1. Zn2SnTeSe3 [Cm]: PET-MAD-S 1.6 (machine-learned potential) energy of formation -0.58 eV/atom
2. LiBiSSe [R3m]: SCAN+rVV10 energy of formation -0.79 eV/atom
3. V2MoIr [Fm-3m]: GGA-PBEsol energy of formation -0.35 eV/atom
4. ZrTi3Zn4 [P4mm]: PET-MAD-S 1.6 (machine-learned potential) energy of formation -0.17 eV/atom
5. FeNbO4 [Cmmm]: GGA-PBEsol (remark: not the ground state) energy of formation -2.04 eV/atom
6. FeMn2Pt [P4/mmm]: PET-OMat-S (machine-learned potential) energy of formation -0.12 eV/atom
7. Bi2SSeTe [P21/m]: HSE06+D3(BJ) (remark: doubtful: it includes the strain energy of another functional's geometry) energy of formation -0.35 eV/atom
8. LaBrI2 [P21/m]: r²SCAN energy of formation -2.11 eV/atom
9. Au2TiF6 [P-31m]: HSE (remark: doubtful: it relaxed to a cell whose proportions differ from the given one's by over 8%) energy of formation -2.11 eV/atom
10. Pd3S2 [R32]: GGA-PBEsol energy of formation -0.30 eV/atom
11. ZrNbGaC [P-6m2]: HSE energy of formation -0.78 eV/atom
12. Sc2GaSi2 [P4/mbm]: DFT-LDA energy of formation -0.75 eV/atom
13. Ru2CoPtNi2Al6 [I4mm]: SOGGA11 energy of formation -0.74 eV/atom
14. AuScS2 [R-3m]: GGA-PBEsol energy of formation -1.21 eV/atom
15. KBrCl2 [P63/mmc]: DFT-LDA energy of formation -1.27 eV/atom
16. chalcopyrite zinc germanium diarsenide [I-42d]: r²SCAN energy of formation -0.23 eV/atom; vs expt.: formation enthalpy -73.2 kJ/mol